Calculated properties

- FeNi2 (P-62m), (10-10) surface, 17.6 Å film: r²SCAN magnetic moment 1.40 μB per atom
- monoclinic AgSi₂Bi₃ (Cc): r²SCAN enthalpy of formation 0.36 eV/atom
- BaAlAsPO8 (P3m1): MACE-MPA-0 (machine-learned potential) θ_D^el 421.5 K
- cubic Bi₂Rh₃S₂ (I2₁3), Se_S, 1 in 8: r²SCAN+SOC density of states within about 0.4 eV of the Fermi energy 0.538 states/eV per atom
- triclinic In₃GaZn₈La₃ (P-1), middle pair: r²SCAN density of states within about 0.4 eV of the Fermi energy 0.388 states/eV per atom, E(pair) − E(isolated defects) 0.041 eV
- rhombohedral CuRb₂Cs₃Sb₂ (R-3m): GGA-PBEsol enthalpy of formation -0.36 eV/atom
- tetragonal IrMgGe(100) surface (P4/nmm), 6.1 Å film: HSE12 (remark: doubtful: it includes the strain energy of another functional's geometry) specific surface energy 1.46 J/m^2
- Pt3Pd2Cu (P-3m1), (10-10) surface, 7.1 Å film: LDA density of states within about 0.2 eV of the Fermi energy 1.561 states/eV per atom
- tetragonal Hg₄SSeTe₂ (P-4m2): GGA-PBEsol average volume per atom 30.8 Å³/atom
- orthorhombic magnesium orthosilicate(010) surface (Fddd), 11.6 Å film: r²SCAN+D3(BJ) electron affinity χ 3.14 eV
- cubic strontium hexafluorogermanate(110) surface (Fm-3m), 5.9 Å film: HISS ionization energy 11.07 eV
- trigonal Al₅InP₄Sb₂ (P3m1), Ga_Al (site 1 of 5), 1 in 15: r²SCAN+SOC substitution energy 0.48 eV
- monoclinic Cu₅Co₂(100) surface (C2/m), 8.2 Å film: GGA-PBEsol specific surface energy 2.14 J/m^2
- tetragonal Co₅Fe₂Ti(100) surface (I4/mmm), 9.6 Å film: optPBE-vdW (remark: doubtful) calculated band gap 0.00 eV
- TiS2 (R3m): v2-sregTM density of states within about 0.2 eV of the Fermi energy 0.554 states/eV per atom, mean Fermi speed 1.293 10⁵ m/s
- PbZrO3 (R3c): r²SCAN (remark: doubtful: two programs disagree under PBEsol) bulk modulus B_0 93 GPa; vs observed: PbZrO3 (Pbam): bulk modulus = 102 GPa